First-principles data

| Compound | Symmetry | Case | Theory | Remark | Binding energy to the dislocation in charge state -1 (positive = attractive) [eV] |
|---|---|---|---|---|---|
| indium(III) phosphide | No. 216 | Si_P at the P core of the 90° Shockley partial dislocation, Burgers vector 1/6⟨112⟩, line along ⟨110⟩, glide plane (111), core structure: glide set, with the double-period reconstruction, one defect per 16.7 Å of line | HSE06 on r2SCAN geometries | the same calculation in r2SCAN missed its lab check in Si; includes the potential of a charged line, which depends on the cell | 1.11 |
| silicon | No. 227 | Cu_Si at the extrinsic Frank partial, Burgers vector 1/3⟨111⟩, line along ⟨110⟩, fault plane (111), core structure: 5/7 ring, with every atom fourfold, one defect per 15.4 Å of line | HSE06 on r2SCAN geometries | the same calculation in r2SCAN missed its lab check | 2.38 |